tetragonal Ba3CrO5 (I4/mcm, No. 140) by PBEsol+U (remark: has imaginary modes) => optical permittivity ε_opt 4.68, refractive index n 2.16, optical anisotropy Δn 0.085, reflectance in the transparent region below the gap 0.135, electronic polarisability 19.8 Å³ per formula unit, highest polar longitudinal optical phonon frequency 741 cm-1
rhombohedral RbSmTe2 (R-3m, No. 166) by hybrid DFT (HSE06) => optical permittivity ε_opt 5.74, refractive index n 2.40, optical anisotropy Δn 0.353, reflectance in the transparent region below the gap 0.169, electronic polarisability 22.2 Å³ per formula unit